| Crystal | Space group | Case | Functional | Remark | Result |
|---|---|---|---|---|---|
| indium gallium aluminum nitride (InGaAlN3) | P3m1 | neutral In vacancy (VIn) (site 2 of 2), periodic cell with 36 atoms | GGA-PBEsol | doubtful: the moment doesn't fit the electron count, so bands are partly filled on this k-mesh | net μ_spin per cell 2.745 Bohr magnetons; maximum local spin moment 0.488 Bohr magnetons |
| 9R-ZnS | R3m | Ga replacing Zn (GaZn) (site 2 of 3), 8.33% Ga substitution | SCAN | doubtful: the moment doesn't fit the electron count, so bands are partly filled on this k-mesh | net μ_spin per cell 0.732 Bohr magnetons; maximum local spin moment 0.253 Bohr magnetons |
| cesium iron sulfide (CsFeS2) | Imm2 | N replacing S (NS) (6-fold site), 1 out of 16 | GGA-PBE | - | net μ_spin per cell 1 Bohr magnetons; maximum local spin moment 2.735 Bohr magnetons |
| Ge3Si3N8 | Pm | Ga replacing Ge (GaGe) (site 2 of 3), 1 out of 6 | GGA-PBEsol | doubtful | net μ_spin per cell 0.000 Bohr magnetons; maximum local spin moment 0.000 Bohr magnetons |
| β-InSe | P63/mmc | neutral In on the Se site (InSe), periodic cell with 32 atoms | DFT-LDA | doubtful | net μ_spin per cell 0.000 Bohr magnetons; maximum local spin moment 0.000 Bohr magnetons |
| cubic spinel CdIn2O4 | - | neutral Cd vacancy (VCd), periodic cell with 28 atoms | GGA-PBEsol | - | net μ_spin per cell 2 Bohr magnetons; maximum local spin moment 0.415 Bohr magnetons |
| Mg2OsH6 | Fm-3m | Sc substituting for Mg, 1 in 8 | vdW-DF-C09 | doubtful | net μ_spin per cell 0.333 Bohr magnetons; maximum local spin moment 0.102 Bohr magnetons |
| Bi2Sb2Se3Te3 | - | Cl replacing Te (ClTe) (site 2 of 3) in a sheet, 1 out of 6 | GGA-PBE | doubtful | net μ_spin per cell 0.332 Bohr magnetons; maximum local spin moment 0.077 Bohr magnetons |
| indium gallium arsenide (In2Ga5As7) | P1 | neutral In vacancy (VIn) (site 2 of 2), periodic cell with 28 atoms | GGA-PBE | doubtful | net μ_spin per cell 0.169 Bohr magnetons; maximum local spin moment 0.014 Bohr magnetons |
| zinc blende InSb | F-43m | Cd replacing In (CdIn), 1 out of 16 | PBEsol+U | doubtful | net μ_spin per cell 0.029 Bohr magnetons; maximum local spin moment 0.001 Bohr magnetons |
| Sb2Se3 | Pnma | neutral Sb vacancy (VSb) (5-fold site), periodic cell with 40 atoms | PBE+D3(BJ) | doubtful: the moment doesn't fit the electron count, so bands are partly filled on this k-mesh | net μ_spin per cell 0.555 Bohr magnetons; maximum local spin moment 0.131 Bohr magnetons |
| ZnSiN2 | R3m | neutral Si vacancy (VSi), periodic cell with 28 atoms | r²SCAN+D3(BJ) | doubtful: the moment doesn't fit the electron count, so bands are partly filled on this k-mesh | net μ_spin per cell 1.138 Bohr magnetons; maximum local spin moment 0.784 Bohr magnetons |
| InGaPAs | P3m1 | neutral As on the In site (AsIn), periodic cell with 36 atoms | GGA-PBE | doubtful | net μ_spin per cell 0.248 Bohr magnetons; maximum local spin moment 0.041 Bohr magnetons |
| WSSe | P-6m2 | Bi replacing Se (BiSe), 1 out of 8 | DFT-LDA | doubtful | net μ_spin per cell 0.335 Bohr magnetons; maximum local spin moment 0.071 Bohr magnetons |
| scandium gallium aluminum oxide (Sc2GaAlO6) | Cm | Mg replacing Sc (MgSc) (4-fold site), 25% Mg substitution | GGA-PBEsol | - | net μ_spin per cell 1 Bohr magnetons; maximum local spin moment 0.367 Bohr magnetons |
| Ga3Al2P3As2 | Cm | Ni substituting for Al (next to 1 As and 3 P), 1 in 6 | r2SCAN meta-GGA | doubtful: the moment doesn't fit the electron count, so bands are partly filled on this k-mesh | net μ_spin per cell 1.78 Bohr magnetons; maximum local spin moment 1.033 Bohr magnetons |
| hafnium sulfide (HfS2) | - | Sb replacing S (SbS) in a sheet, 4.17% Sb substitution | HSE06 hybrid DFT | doubtful | net μ_spin per cell 1 Bohr magnetons |
| α-GeTe | - | neutral Te on the Ge site (TeGe), 32-atom supercell at +1.6% (0001) epitaxial strain | GGA-PBE | - | net μ_spin per cell 0.047 Bohr magnetons; maximum local spin moment 0.008 Bohr magnetons |
| aluminum lead tantalum oxide (AlPb2TaO6) | Pmm2 | F replacing O (FO) (site 4 of 5), 8.33% F substitution | GGA-PBE | doubtful | net μ_spin per cell 0.122 Bohr magnetons; maximum local spin moment 0.049 Bohr magnetons |
| Cs2Mg2Br3I3 | P-6m2 | neutral Mg vacancy (VMg), periodic cell with 30 atoms | LAK | - | net μ_spin per cell 2 Bohr magnetons; maximum local spin moment 0.335 Bohr magnetons |
| fluorite CaF2 | - | O replacing F (OF), 1 out of 16 | PBE0 | - | net μ_spin per cell 1 Bohr magnetons; maximum local spin moment 0.754 Bohr magnetons |
| CsBrF4 | C2/m | S replacing Br (SBr) (site 2 of 2), 1 out of 4 | GGA-PBEsol | - | net μ_spin per cell 1 Bohr magnetons; maximum local spin moment 0.393 Bohr magnetons |
| strontium silicide (SrSi2) | Pnma | neutral Sr vacancy (VSr) (9-fold site), periodic cell with 24 atoms | PBE+D4 | doubtful: the moment doesn't fit the electron count, so bands are partly filled on this k-mesh | net μ_spin per cell 0.702 Bohr magnetons; maximum local spin moment 0.173 Bohr magnetons |
| Mo2S3Se | P3m1 | P substituting for S (site 1 of 3), 16.7% P | MS2 | doubtful | net μ_spin per cell 0.144 Bohr magnetons; maximum local spin moment 0.091 Bohr magnetons |